Calculated properties

Q: What does r2SCAN give for YRhBi (space group F-43m)?
A: The states at the Fermi level is 0.95 per eV per atom.

Q: What does r2SCAN+U give for V2NaO4 (space group #59)?
A: The shear modulus is 42.5 GPa, the Young's modulus is 109 GPa, the Poisson ratio is 0.29, the density is 3.76 g/cm³, the hydrostatic bulk modulus is 75.3 GPa and the universal anisotropy index is 8.1.